First-principles data

According to DFT-r2SCAN, AlBiO₆Rh (space group P3̄1c, No. 163) (at 600 K) has a κL,a of 5.6 W/(m K), a phonon thermal conductivity along b of 5.6 W/(m K) and a lattice thermal conductivity along the c axis of 5.1 W/(m K). At the DFT-r2SCAN level, B₂K₂S₇ (space group C2/c, No. 15) (at 600 K) shows a lattice thermal conductivity (kL) of 0.72 W/(m K), a phonon thermal conductivity of the isotopically pure crystal of 0.72 W/(m K), a polycrystalline lattice thermal conductivity (100 nm grain size) of 0.67 W/(m K), a phonon thermal diffusivity Dph of 0.43 mm²/s, a constant-volume heat capacity of 1.69 MJ/(m³ K) and an anharmonic linewidth/frequency (heat-capacity-weighted, %) of 7.6. According to r2SCAN+rVV10, FH₆NaO₆Te (space group R3, No. 146) (at 300 K) has a lattice thermal conductivity (kL) of 2.4 W/(m K), a phonon thermal conductivity of the isotopically pure crystal of 2.4 W/(m K), a polycrystalline lattice thermal conductivity (100 nm grain size) of 2.0 W/(m K), a phonon thermal diffusivity Dph of 0.99 mm²/s, a constant-volume heat capacity of 2.42 MJ/(m³ K) and an anharmonic linewidth/frequency (heat-capacity-weighted, %) of 5.2. At the r2SCAN+rVV10 level, Cu2MnAlTe4 (space group I-42m) (at 300 K) (remark: metallic, and in good metals electrons carry most of the heat; the lattice part leaves out scattering by electrons, so may be too high) shows a κL,a of 7.7 W/(m K), a phonon thermal conductivity along b of 7.7 W/(m K) and a lattice thermal conductivity along the c axis of 7.5 W/(m K).